First-principles data

Within r2SCAN, a random substitutional alloy of ZrSi0.1Ge0.9O4 (I41/a, No. 88) is found to have a mean nearest-neighbor Ge–O bond distance of 1.77 Å and a mean nearest-neighbor Si–O bond distance of 1.66 Å.
A F_O center in wolframite-type scandium tantalate (site 4g at 0.24 0.12 0.59, in the growth that favours it most) was studied in r2SCAN with HSE06 band edges, where its defect formation energy at mid-gap equals -0.80 eV.
an YHfAu4(001) slab (P4/mmm, No. 123) (terminated by Au over Hf) was studied in r2SCAN, where its work function φ equals 4.99 eV.
A H_i center in Ba2CaAl2P4 (C2/m, No. 12) was studied in HSE06, where its (1+/1-) transition level above the valence band equals 0.88 eV and its (1+/1-) transition level below the conduction band equals 0.13 eV.
Within r2SCAN, a thiospinel CoRh2S4(311) slab (terminated by 3 S over S) is found to have a work function φ of 5.27 eV.
Within r2SCAN, a Nb3P(100) slab (P42/n, No. 86) (terminated by Nb over P) is found to have a surface energy σ of 2.48 J/m².
Within r2SCAN+rVV10 with HSE06 band edges, a Si_As center in CuAsO4 (C2/m, No. 12) (in equilibrium with the phases into which the crystal would decompose) (remark: further charges may be stable) is found to have a defect formation energy at mid-gap of 2.05 eV.
An O_i center in Sr7Hf(BO3)6 (R-3, No. 148) (in the growth that favours it most) was studied in r2SCAN with HSE06 band edges (remark: further charges may be stable), where its formation energy E_f of the defect with charge 0 for a Fermi level at the top of the valence band equals 2.31 eV, its formation energy E_f of the defect with charge -1 for a Fermi level at the top of the valence band equals 4.51 eV and its formation energy E_f of the defect with charge -2 for a Fermi level at the top of the valence band equals 7.19 eV.
Within r2SCAN with HSE06 band edges, a Se_O center in La4Si2O7Se3 (I41/amd, No. 141) (site 8e at 0 0.25 0.14) is found to have a (0/2-) transition level above the valence band of 3.10 eV and a (0/2-) transition level below the conduction band of 0.23 eV.
Si vacancy migration in hexagonal molybdenum disilicide (path: the easiest that leads in all three directions) was studied in r2SCAN on a learned potential's paths, where its migration energy for three-dimensional diffusion equals 0.79 eV.
Within r2SCAN+rVV10, the (101) surface of Sr5Sb3F (I4/mcm) (ending in half a plane of Sr over Sb) is found to have a surface energy σ of 0.70 J/m².
Mg on Ga's site in Ga2O3 (Pbcn) was studied in r2SCAN with HSE06 band edges (remark: further charges may be stable), where its (0/1-) acceptor level above the valence band equals 1.17 eV and its (0/1-) acceptor level below the conduction band equals 3.12 eV. As measured, Ga2O3 (β, C2/m) has a defect level above the valence band of 1.05 eV (for Mg, acceptor, peak specific to Mg doping, approximate, PICTS).